harmonic transition-state theory on rev-vdW-DF2 run on the reaction Ru(dmbd)(CO)3* → Ru(CH3C(CH)C(CH2)CH3)(CO)3* + H* on Ru(10-15) precovered with 11.8 H per nm², 1.69 nm² cell, dmbd: 2,3-dimethylbutadiene (remark: this method missed its lab check on clean surfaces' barriers; may be too fast, as any rise to the separated fragments isn't counted) finished: log10(reaction probability per collision from the gas) at 300 °C, site blocking by the layer ignored = 0.0
DD-RSH-CAM run on stibnite Sb2S3 in Pnma, No. 62, Bi-on-Sb substitution, Wyckoff position 4c, coordinated by 6 S at an average distance of 2.84 Å (remark: this charge state isn't settled) finished: shortest Bi–S bond length, q = +2 = 2.63 Å, Bi dopant offset from the lattice site at q = +2 = 0.51 Å, shortest Bi–S bond length, q = -2 = 2.63 Å, Bi dopant offset from the lattice site at q = -2 = 0.23 Å
HSE run on zinc-blende AlP in F-43m, Ir on Al's site (remark: spin-orbit coupling matters here, and is left out; less sure for a partly filled d or f shell) finished: (+2/+1) CTL above the VBM = 0.34 eV, (+2/+1) CTL below the CBM = 1.95 eV, (+1/0) CTL above the VBM = 0.98 eV, (+1/0) CTL below the CBM = 1.30 eV, (0/-1) CTL above the VBM = 1.57 eV, (0/-1) CTL below the CBM = 0.71 eV
rev-vdW-DF2 run on one As atom filling a single Si vacancy in the uppermost plane of the Co/Si-terminated CoSi2 (110) facet (remark: this method missed its lab check on pure metals) finished: substitution energy E_sub with AsH3 gas minus 3/2 H2 as the As reservoir and solid Si as the Si reservoir = -1.15 eV, segregation energy relative to the equivalent site 3.8 Å below the surface (negative if this site is favored) = -1.14 eV
r²SCAN run on Cu in Fm-3m, Mg-Mg pair (Mg on Cu's site), 108-site supercell, 3.54 Å apart, on lattice sites 3.57 Å apart, sharing 4 host neighbours (remark: this method missed its lab check on indium's pairs in Cu and Ag) finished: binding energy Eb (positive values indicate an attractive interaction) = 0.038 eV
r²SCAN run on MgZnO2 (Pmc21) with Nb replacing 12.5% of the Mg atoms, i.e. 2.6×10²¹ Nb atoms per cm³, ordered alloy, neutral dopants in a periodic supercell, undoped r2SCAN lattice parameters, without SOC (remark: not checked against measurements) finished: zone-folding-corrected Fermi velocity ratio vF(doped)/vF(undoped band) = 0.97, spectral weight of the unfolded band at the Fermi surface = 95 %, fraction of the band's weight on niobium at the Fermi surface = 3.0 %, pre-doping band weight on the replaced atom at EF = 1.0 %
transition-state theory on r2SCAN+rVV10 run on α-cristobalite SiO2(101) with a single-silanol density of 4.9 nm⁻², reaction O-NbF4* + H2O → O-NbF3(OH)* + HF (co-reactant's ligand exchange; following O-H* + NbF5 → O-NbF4* + HF; the grafted Nb is bonded to one O and one OH of the surface), cell area 1.63 nm² (remark: this method missed its lab check on barriers; the products lie above the transition state) finished: log10(k/s⁻¹) from the adsorbed state at 400 °C = 5.9
r2SCAN on HSE06 geometries run on 4H-SiC, O-Si pair (O_C–Si_C), 4H polytype, charge +1, spin 1/2, on the hexagonal site of C and the quasi-cubic site of C, about Cs symmetry, nucleus: C with 4 Si at 1.88 to 1.89 Å, 4.64 Å from the atom with the most spin (remark: this charge is never the stable one) finished: atomic spin population (Voronoi partitioning) = 0.016 electrons